First-principles data

When MgZrRhIn [#216] is calculated with SCAN+rVV10, the calculated largest spacing between adjacent energy levels near the Fermi level is 0.560 eV and the calculated HOMO-LUMO gap is 0.560 eV.
When a neutral v_Se center (site 3 of 7) in In2Ga6Se7S [#156] (48-atom cell) is calculated with mBEEF, the calculated largest spacing between adjacent energy levels near the Fermi level is 0.705 eV and the calculated HOMO-LUMO gap is 0.705 eV.
We ran GW (G0W0@r2SCAN) on an O_F center in sodium hexafluorotitanate [#162] (1 in 18) and found that its calculated largest spacing between adjacent energy levels near the Fermi level is 5.147 eV and its calculated HOMO-LUMO gap is 5.147 eV.
We ran r2SCAN+SOC on a neutral v_Cd center (next to 6 Te) in Pb6Cd2SeTe7 [#6] (32-atom cell) and found that its calculated largest spacing between adjacent energy levels near the Fermi level is 0.502 eV and its calculated HOMO-LUMO gap is 0.000 eV.